formula; system; functional; remark; min. Ir-Ir bond distance [Å]; maximum Ir–Ir bond length [Å]; shortest Ir(surface)–Si(adsorbate) bond length [Å]; Ir-Si bond length to adsorbate (max) [Å]
clean Ir(111); "surface Ir atom (bonded to 9 Ir, and to 2 Si of the adsorbate; 0.1 Å above the adsorbate-free surface's top heavy atom) beside reacted Si2H6 (split into H2Si2 (on Ir) and 4 × H (on Ir)), at a coverage of 0.98/nm²"; r²SCAN+rVV10; other products may be lower; 2.69; 2.89; 2.32; 2.34